Compound, Case, Method, Remark, Result
hydroxylated monoclinic ZrO2(-111) surface (4.5 bridging OH/nm²), "C atom (in C16H41HfN4; bonded to 2 H, N and C; one of 8 alike) of reacted Hf(NEt2)4 (turned into C16H41HfN4 (with H from the slab, on O)), coverage 0.56 per nm²", PBEsol ΔSCF on r2SCAN+rVV10 geometries, "its lab check passed, but had no case like this; other products may be lower", "core-level C 1s binding energy (from the vacuum level of the adsorbate-free surface, calibrated to one measured line) 290.28 eV"
"bare, unpassivated (100) TiN", "C atom (bonded to 3 H and Zn; one of 2 alike) of intact adsorbed ZnMe2, coverage 0.86 per nm²", RPBE ΔSCF on r2SCAN+rVV10 geometries, "its lab check passed, but had no case like this; the hole is probably overscreened in this small cell", "core-level C 1s binding energy (from the Fermi level, calibrated to one measured line) 284.44 eV"
hydroxylated α-Al2O3(0001) (15.3 bridging OH/nm²), "C atom (in a molecule with no bond to the surface; bonded to 3 H and C) of intact adsorbed BuNH2, coverage 0.73 per nm²", HSE06 ΔSCF on r2SCAN+rVV10 geometries, -, "core-level C 1s binding energy (from the vacuum level of the adsorbate-free surface, calibrated to one measured line) 289.73 eV"
Ru(0001) slab with H adatoms in threefold fcc sites at full monolayer coverage, "C atom (bonded to 2 H and 2 C) of intact adsorbed (3-aminopropyl)triethoxysilane, coverage 0.63 per nm²", RPBE ΔSCF on r2SCAN+rVV10 geometries, "its lab check passed, but had no case like this; at best metastable, as a reacted form is lower; the hole is probably overscreened in this small cell", "core-level C 1s binding energy (from the Fermi level, calibrated to one measured line) 285.34 eV"
"HfO2 (amorphous, bare surface)", "C atom (in C2H5S; bonded to 3 H and C) of reacted EtSH (split into C2H5S (on Hf) and H (on O)), coverage 0.84 per nm²", r2SCAN ΔSCF on r2SCAN+rVV10 geometries, "its lab check passed, but had no case like this; one small patch, and a learned potential made the glass; other products may be lower", "core-level C 1s binding energy (from the vacuum level of the adsorbate-free surface, calibrated to one measured line) 289.73 eV"
bare β-Si3N4(0001), "C atom (in CH3; bonded to 3 H, and to Si of the surface) of reacted SiMe3(NHSiMe3) (split into C5H16NSi2 (on N and Si) and CH3 (on Si)), coverage 0.67 per nm²", HSE06 ΔSCF on r2SCAN+rVV10 geometries, "its lab check passed, but had no case like this; the surface is metastable, as it has a lower form; other products may be lower", "core-level C 1s binding energy (from the vacuum level of the adsorbate-free surface, calibrated to one measured line) 289.03 eV"
hydroxylated wurtzite ZnO(0001) (5.6 bridging OH/nm²), "C atom (bonded to 3 H and C; C-C 1.50 Å) of intact adsorbed acetylacetone (enol), coverage 0.92 per nm²", HSE06 ΔSCF on r2SCAN+rVV10 geometries, "the slab has an unscreened polarization field; the slab's own field lowers the top's lines by roughly 0.2 eV against the substrate's; at best metastable, as a reacted form is lower; a bond of the surface opens", "core-level C 1s binding energy (from the vacuum level of the adsorbate-free surface, calibrated to one measured line) 288.49 eV"
bare Co(0001) surface, "C atom (in C5MoO5; bonded to O and Mo, and to 3 Co of the surface) of the adsorbed product of the step Mo(CO)6 → Mo(CO)5* + CO*, coverage 1.19 per nm²", RPBE ΔSCF on r2SCAN+rVV10 geometries, "its lab check passed, but had no case like this; the product may have lower forms", "core-level C 1s binding energy (from the Fermi level, calibrated to one measured line) 285.21 eV"
bare RuAl(110), "C atom (bonded to 3 C and Ru; C-C 1.43 to 1.52 Å, C-Ru 2.23 Å) of intact adsorbed (2,4-dimethylpentadienyl)(ethylcyclopentadienyl)ruthenium, coverage 1.00 per nm²", r2SCAN ΔSCF on r2SCAN+rVV10 geometries, "its lab check passed, but had no case like this; partly dissociated, with a bond stretched by over 18%", "core-level C 1s binding energy (from the Fermi level, calibrated to one measured line) 284.24 eV"
"bare Si(111), with adatoms and rest atoms (2×2)", "C atom (bonded to 2 C and N) of intact adsorbed aniline, coverage 0.65 per nm²", HSE06 ΔSCF on r2SCAN+rVV10 geometries, the real surface's full reconstruction is left out, "core-level C 1s binding energy (from the vacuum level of the adsorbate-free surface, calibrated to one measured line) 290.13 eV"
bare Cu(100) surface, "C atom (in C6H5CoO; bonded to H, 2 C and Co; one of 5 alike) of the adsorbed product of the step CoCp(CO)2 → Co(C5H5)(CO)* + CO*, coverage 0.99 per nm²", RPBE ΔSCF on r2SCAN+rVV10 geometries, "its lab check passed, but had no case like this; the product may have lower forms", "core-level C 1s binding energy (from the Fermi level, calibrated to one measured line) 284.64 eV"
hydroxylated anatase TiO2(001) at a terminal OH coverage of 4.7 nm⁻², "C atom (in C6H16N2Ti; bonded to 2 H, N and C; one of 2 alike) of the adsorbed product of the step O-H* + O-Ti(NEtMe)3* → (O)2Ti(NEtMe)2* + HNEtMe (earlier: Ti(NEtMe)4 binds at O-H and loses NEtMe as HNEtMe), coverage 0.78 per nm²", PBEsol ΔSCF on r2SCAN+rVV10 geometries, "its lab check passed, but had no case like this; the real surface's full reconstruction is left out; the product may have lower forms", "core-level C 1s binding energy (from the vacuum level of the adsorbate-free surface, calibrated to one measured line) 290.99 eV"
"(0001) face of hexagonal-phase La2O3 after hydroxylation, with OH at an areal density of 10.0 nm⁻²", "C atom (in C7H12NOZr; bonded to 3 H and N; one of 2 alike) of the adsorbed product of the step O-Zr(C5H5)(NMe2)2* + H2O → O-Zr(C5H5)(NMe2)(OH)* + HNMe2 (earlier: ZrCp(NMe2)3 binds at O-H and loses NMe2 as HNMe2), coverage 0.83 per nm²", r2SCAN ΔSCF on r2SCAN+rVV10 geometries, "its lab check passed, but had no case like this; one of several forms of this termination; the surface is metastable, as it has a lower form; the product may have lower forms; a little less sure, as it converged slowly", "core-level C 1s binding energy (from the vacuum level of the adsorbate-free surface, calibrated to one measured line) 289.18 eV"
α-cristobalite SiO2(101) with 4.9 single silanols per nm², "C atom (in a molecule with no bond to the surface; bonded to 3 H and Si; one of 2 alike) of intact adsorbed SiMe2(OMe)2, coverage 0.61 per nm²", PBEsol ΔSCF on r2SCAN+rVV10 geometries, "its lab check passed, but had no case like this", "core-level C 1s binding energy (from the vacuum level of the adsorbate-free surface, calibrated to one measured line) 290.11 eV"
"uncovered, distorted (100) face of TaN in its cubic phase", "C atom (bonded to H and 2 C, and to Ta of the surface; C-C 1.47 to 1.57 Å, C-surface Ta 2.28 Å) of intact adsorbed MgCp2, coverage 0.65 per nm²", RPBE ΔSCF on r2SCAN+rVV10 geometries, "its lab check passed, but had no case like this; the thin slab distorts; the surface is metastable, as it has a lower form; partly dissociated, with a bond stretched by over 18%; the slab is probably too thin, so it may be 0.4 eV off", "core-level C 1s binding energy (from the Fermi level, calibrated to one measured line) 283.99 eV"
bare AlN(10-10), "C atom (in C9H24HfN3; bonded to 2 H, N and C; one of 3 alike) of reacted Hf(NEtMe)4 (split into C9H24HfN3 (on Al and N) and C3H8N (on Al)), coverage 0.59 per nm²", r2SCAN ΔSCF on r2SCAN+rVV10 geometries, "its lab check passed, but had no case like this; other products may be lower", "core-level C 1s binding energy (from the vacuum level of the adsorbate-free surface, calibrated to one measured line) 290.82 eV"